compound & space group & case & method & remark & result \\
\hline
Ti7C2N5 & R-3m, #166 & - & rSCAN & - & density of states within about 0.4 eV of the Fermi level 0.359 states/eV per atom \\
B2 PdCu & Pm-3m & - & HSE06 hybrid DFT & - & density of states within about 0.4 eV of the Fermi level 0.381 states/eV per atom \\
In5AlN5As & P1, #1 & Ga incorporated on the In sublattice (site 3 of 5), 1 out of 10 & r2SCAN meta-GGA & - & density of states within about 0.4 eV of the Fermi level 0.063 states/eV per atom \\
Co4Pd2Ni & R3m, #160 & Ir incorporated on the Co sublattice (next to 9 Co and 3 Ni), 25% Ir substitution & GGA-PBEsol & - & density of states within about 0.4 eV of the Fermi level 1.253 states/eV per atom; spin polarisation near the Fermi level -42.47 %; net spin moment of the cell 6.781 μB; largest spin moment on one atom 1.904 μB \\
Mg5CuZn4 & P4/mmm, #123 & neutral antisite Zn on the Mg sublattice (site 3 of 3), 40-atom supercell & HSE06 hybrid DFT & - & density of states within about 0.4 eV of the Fermi level 0.248 states/eV per atom \\
Sn6AsTe3S2 & C2/m & Ti substituting for Sn (site 1 of 2), 1 in 18 & HSE06 hybrid DFT & doubtful & density of states within about 0.4 eV of the Fermi level 0.151 states/eV per atom \\
YRuP & P-62m, #189 & - & DFT-LDA & - & density of states within about 0.4 eV of the Fermi level 0.357 states/eV per atom \\
Y2FeC4 & Ibam, #72 & - & GGA-PBEsol & - & density of states within about 0.4 eV of the Fermi level 0.219 states/eV per atom \\
BaCa2Mg9 & R-3m, #166 & Ti incorporated on the Ca sublattice, 16.7% Ti substitution & r2SCAN meta-GGA & doubtful: the run may have ended in a false, metastable or unconverged electronic or spin state & density of states within about 0.4 eV of the Fermi level 0.662 states/eV per atom; net spin moment of the cell 0.005 μB; largest spin moment on one atom 0.003 μB \\
CaLaIr & Pnma, #62 & - & HSE06 hybrid DFT & - & density of states within about 0.4 eV of the Fermi level 0.421 states/eV per atom \\
Zr2Cr3Si & P63/mmc & Mn substituting for Cr, 1 in 18 & HSE06 hybrid DFT & - & density of states within about 0.4 eV of the Fermi level 0.647 states/eV per atom \\
ZrTi3Nb2Sb2 & I4mm, #107 & - & WC & - & density of states within about 0.4 eV of the Fermi level 0.804 states/eV per atom \\
TaSe2 & C2/m, #12 & - & DFT-LDA & - & density of states within about 0.4 eV of the Fermi level 0.429 states/eV per atom \\
Ru7CuAl6 & P4/mmm, #123 & Cd incorporated on the Al sublattice (site 1 of 3), 16.7% Cd substitution & HSE06 hybrid DFT & - & density of states within about 0.4 eV of the Fermi level 0.743 states/eV per atom \\
RuRh2NiAl4 & Amm2, #38 & Li incorporated on the Ni sublattice, 1 out of 4 & GGA-PBEsol & - & density of states within about 0.4 eV of the Fermi level 0.333 states/eV per atom \\
ZnIn4Ga5 & P1, #1 & Cd incorporated on the Ga sublattice (site 1 of 5), 1 out of 15 & HSE06 hybrid DFT & - & density of states within about 0.4 eV of the Fermi level 0.352 states/eV per atom \\
Mo2CoNiSi2 & R3m, #160 & Sn incorporated on the Si sublattice (4-fold site), 1 out of 8 & vdW-DF2 & - & density of states within about 0.4 eV of the Fermi level 0.961 states/eV per atom \\
Mg3Pt12Ag & P4/mmm, #123 & - & optB88-vdW & - & density of states within about 0.4 eV of the Fermi level 0.773 states/eV per atom \\
tetragonal Nb4N3 & - & Ir incorporated on the Nb sublattice (5-fold site), 1 out of 20 & GGA-PBEsol & - & density of states within about 0.4 eV of the Fermi level 0.439 states/eV per atom \\
Sc4CS3 & Cmmm, #65 & - & r2SCAN meta-GGA & - & density of states within about 0.4 eV of the Fermi level 0.314 states/eV per atom \\
RhCo3Al4 & P4/mmm & Ni substituting for Rh, 1 in 4 & BEEF-vdW & - & density of states within about 0.4 eV of the Fermi level 0.467 states/eV per atom; spin polarisation near the Fermi level 14.59 %; net spin moment of the cell 1.955 μB; largest spin moment on one atom 0.392 μB \\
Zr4PdAu & P4/mmm & - & r2SCAN meta-GGA & - & density of states within about 0.4 eV of the Fermi level 0.606 states/eV per atom \\
PdPt2Sb2 & R-3m, #166 & In incorporated on the Sb sublattice, 1 out of 14 & HSE06 hybrid DFT & - & density of states within about 0.4 eV of the Fermi level 0.310 states/eV per atom \\
MgRh3B & Amm2, #38 & neutral antisite Mg on the Rh sublattice (14-fold site), 30-atom supercell & r²SCAN+SOC & - & density of states within about 0.4 eV of the Fermi level 0.581 states/eV per atom \\